Ti2Ni-type Mg$_{2}$Pd, Pd 3d core electrons, reference: palladium, in space group 225; DFT-r2SCAN; core-electron binding energy (CEBE) measured from the Fermi level 336.51 eV; shift in binding energy 1.43 eV; core-level shift excluding final-state screening 0.56 eV; BE shift due to core-hole screening 0.86 eV